DFT (r2SCAN) run on Al2Zn2Au4Sr3 [P-3m1] finished: volume = 24.6 Å³/atom
DFT (r2SCAN) run on Au4La2Ca3 [P21/c] finished: volume = 26.9 Å³/atom
r²SCAN+rVV10 run on C12H9I2N3Pb [Cc] finished: volume = 13.1 Å³/atom
DFT (r2SCAN) run on Sr3GaTi2O9 [P-3m1] finished: volume = 11.9 Å³/atom
DFT (r2SCAN) run on WTi5 [P-62m] finished: volume = 17.0 Å³/atom
r²SCAN+rVV10 run on GaSeF [Pnnm] finished: volume = 19.1 Å³/atom
DFT (r2SCAN) run on CoLa2Ge3 [Fmmm] finished: volume = 22.5 Å³/atom
DFT (r2SCAN) run on IrNi [P4/nmm] finished: volume = 12.5 Å³/atom